| Formula | Space group | System | Functional | Work function [eV] |
|---|---|---|---|---|
| MnNi₂ intermetallic | - | thin (001)-oriented layer, slab thickness ca. 11 Å, Miller indices {100} in the underlying cubic lattice, Fe substitution at the outermost Mn positions | GGA-PBEsol | 4.9 |
| Mg4La2PtCu | Amm2 | (010) surface, 6.5 Å film | r²SCAN | 3.2 |
| tetragonal Fe₇Co intermetallic | I4/mmm | (100)-oriented surface, t_film = 4.0 Å | r²SCAN | 4.9 |
| tetragonal vanadium gallium carbide V₆Ga₂C(101) | I4/mmm | t_film = 8.8 Å | SG4 | 4.2 |